Task: estimate the r2SCAN meta-GGA result for an In atom (bonded to 6 O; to 5 O without the defect; 2.47 Å from the defect) at interstitial H (charge +1; as a hydroxyl; nearest metals In at 2.5 Å, In at 2.6 Å, In at 2.7 Å, In at 2.7 Å and Ga at 3.2 Å) in amorphous In-Ga oxide (In:Ga = 2:1) (remark: such values missed their lab check, which had only other elements; a learned potential made the glass).
Answer: ¹¹⁵In C_Q 256 MHz and asymmetry parameter η of the electric field gradient tensor 0.33

Task: estimate the LAK on r2SCAN geometries result for an In atom (bonded to 6 O; 3.10 Å from the defect) at interstitial H (charge -1; as a hydroxyl; nearest metals Ga at 2.3 Å, Ga at 2.4 Å, In at 2.8 Å, In at 3.0 Å and In at 3.1 Å) in amorphous indium gallium oxide with an atomic In:Ga ratio of 3:1 (remark: such values missed their lab check, which had only other elements; a learned potential made the glass; it may ionize in a larger cell; metals trap two of the electrons, and in HSE06 such forms are almost never as stable as charge +1).
Answer: ¹¹⁵In C_Q 93 MHz

Q: What does LAK on r2SCAN geometries give for an In atom (bonded to 5 O; to 6 O without the defect; 2.36 Å from the defect) at an O vacancy (charge 0; the missing O was bonded to 4 In; nearest metals In at 1.4 Å, In at 2.0 Å, In at 2.4 Å, In at 2.8 Å and Zn at 3.7 Å) in amorphous indium zinc oxide with an atomic In:Zn ratio of 2:1 (remark: such values missed their lab check, which had only other elements; a learned potential made the glass)?
A: The ¹¹⁵In C_Q is -128 MHz.